## AlTi₃C in No. 221, uniaxial [110] strain of +2.25%, laterally clamped
SCAN results
density of electronic states g(E) within roughly 0.2 eV on either side of the Fermi level: 0.600 states/eV per atom
E_strain: 7.290 meV per atom
σ_uniaxial (tensile > 0): 5.932 GPa

## CdSr₃C₄N₈ in No. 166
HSE06 results
calculated band gap Eg: 4.16 eV

## TaTiLaO₆ in No. 163, (0001)-plane biaxial strain: +0.5%
r2SCAN results
mean clamped-ion dielectric constant: 4.553
direction-averaged n(0): 2.134
signed birefringence (nε − nω): -0.219

## IrSrCsH₆ in No. 216
WC results
calculated band gap Eg: 2.91 eV

## GaInLi₂Te₄ in No. 82
PBEsol results
directional harmonic mean hole mass ⟨1/mh*⟩⁻¹: 0.362 m_e
Voigt–Reuss–Hill shear modulus: 11.35 GPa
E_Hill: 29.95 GPa
second-order elastic constant C11: 36.68 GPa
second-order elastic constant C12: 19.91 GPa
second-order elastic constant C13: 24.12 GPa

## LaZrNi2Ge2 in P-3m1
HSE06 results
formation energy per atom: -0.86 eV atom⁻¹

## SnNb₂ in No. 65
PBEsol results
formation energy per atom: -0.14 eV atom⁻¹

## Tl2YbCl4 in I4/mmm, on the lattice of Cs2YbCl4
r2SCAN results
frequency of the lowest Γ-point optical mode (negative values denote imaginary frequencies): -37.93 1/cm